With RPBE + harmonic transition-state theory on rescaled rev-vdW-DF2 geometries and vibrations, we obtain for out-diffusion of nitrogen at the stepped (211) surface of iridium (the most weakly bound atom of an adsorbed layer of 9.6 N atoms/nm² (7 per cell), with the others left on the surface, from its most stable site up to 2.15 Å deep to that on the surface) (remark: not checked against measurements) a log10 of the rate constant in s⁻¹ (200 °C) of 8.0, a log10 of the rate constant in s⁻¹ (300 °C) of 8.9 and a log10 of the rate constant in s⁻¹ (400 °C) of 9.6.
Calculations on migration of the H atom from a deeper site toward the Al-terminated (100) surface of NiAl (1.5 H atoms/nm², from its most stable site 2.15 to 4.3 Å deep to that up to 2.15 Å deep, no tunneling) with rev-vdW-DF2 + harmonic transition-state theory (remark: not checked against measurements) yield a log10 of the rate constant in s⁻¹ (200 °C) of 8.7, a log10 of the rate constant in s⁻¹ (300 °C) of 9.5 and a log10 of the rate constant in s⁻¹ (400 °C) of 10.0.